{"compound": "densified SiO2 glass", "system": "one NH3 molecule, transition state with closest guest–host pair H···O at 1.70 Å, in one cell's bottleneck, bounded by a ring of 6 Si plus 6 O and centred 2.05 Å from the nearest atom of the glass without the guest", "method": "r2SCAN+rVV10", "remark": "the glass is a bond-switching model; a lower path may be missing", "highest harmonic vibrational wavenumber of the guest in the rigid glass [cm⁻¹]": 3600, "2nd largest harmonic wavenumber of the guest species with the host immobilized [cm⁻¹]": 3510, "guest harm. vib. freq. (3rd highest, glass fixed) [cm⁻¹]": 3430, "4th highest harmonic frequency from the guest-only partial Hessian [cm⁻¹]": 1690, "5th highest harmonic frequency from the guest-only partial Hessian [cm⁻¹]": 1640, "6th highest harmonic frequency from the guest-only partial Hessian [cm⁻¹]": 1380}